Simulation summary

GFN1-xTB (tight binding) gives In5NP4 (I-4, #82) a G_Hill of 25.96 GPa, an aggregate Young's modulus Y (VRH) of 68.94 GPa, a c11 of 96.36 GPa, a c12 of 49.18 GPa, a c13 of 54.68 GPa and a c33 of 91.06 GPa.
r²SCAN gives CuAgMnSbS4 (I-4, #82) a mean atomic volume of 22.3 Å^3/atom.
GGA-PBEsol gives ordered Cd0.5Hg0.25Zn0.25S (R3m, #160) a compression modulus of 64 GPa.
r²SCAN predicts that LiTaRuGe (F-43m) has a mean κ_lat (T = 300 K) of 21.56 W/mK and a mean phonon thermal conductivity κph at 300 K, excluding phonon-isotope scattering of 23.86 W/mK.